Hf2CN (space group #141) by optPBE-vdW -> density of states within about 0.4 eV of the Fermi level 0.220 states/eV per atom
Sc2InS4 (space group #141) by BEEF-vdW -> density of states within about 0.4 eV of the Fermi level 0.416 states/eV per atom
YRhAl5 (space group #123), point defect Cd(Al) (12-fold site), 10% Cd by HISS -> density of states within about 0.4 eV of the Fermi level 0.215 states/eV per atom
YSc3CNS2 (space group #12) by HSE06 hybrid DFT -> density of states within about 0.4 eV of the Fermi level 0.217 states/eV per atom, energy of mixing from Y4CNS2 and Sc4CNS2 in the P2/m structure 42.03 meV/atom
ZrTiMnRu (space group #216) by DFT (PBEsol) -> density of states within about 0.4 eV of the Fermi level 0.814 states/eV per atom, spin polarisation near the Fermi level -19.22 %, largest spin moment on one atom 0.385 μB, magnetocrystalline anisotropy (positive for an easy axis) 0.000 meV/atom, magnetocrystalline anisotropy per volume (positive for an easy axis) 0.000 MJ/m³, orbital moment of the most magnetic element 0.010 μB
AgGaTe2 (silver gallium telluride) (space group #160), point defect Te(Ga)^{×}, 28-atom cell by HSE06 hybrid DFT (remark: doubtful: the average over energy may be far from the value at the Fermi level itself, and can even change the other way) -> density of states within about 0.4 eV of the Fermi level 0.182 states/eV per atom
Ta3WO6 (space group R3), Zr substituting for Ta (site 3 of 3), 1 in 12 by r2SCAN meta-GGA (remark: doubtful: the cells may differ in a second way, such as a distortion that only some of them made, so their differences needn't come from the stated change) -> density of states within about 0.4 eV of the Fermi level 0.315 states/eV per atom
Hf4BC3 (space group #221), point defect F(B), 1 in 4 by r2SCAN meta-GGA -> density of states within about 0.4 eV of the Fermi level 0.162 states/eV per atom
Co2FeSi (space group Fm-3m), Ni substituting for Co, 1 in 16 by r2SCAN meta-GGA -> density of states within about 0.4 eV of the Fermi level 0.343 states/eV per atom, spin polarisation near the Fermi level -15.91 %, net spin moment of the cell 45.71 μB, largest spin moment on one atom 3.112 μB
NbMoN (space group #156) by r²SCAN-L -> density of states within about 0.4 eV of the Fermi level 0.647 states/eV per atom
Ti5Al11 (space group #99), point defect Zn(Al) (site 7 of 7), 1 in 22 by DFT (PBEsol) -> density of states within about 0.4 eV of the Fermi level 0.487 states/eV per atom
C15 TiCo2 (space group Fd-3m), Ga substituting for Ti, 1 in 8 by r2SCAN meta-GGA -> density of states within about 0.4 eV of the Fermi level 1.327 states/eV per atom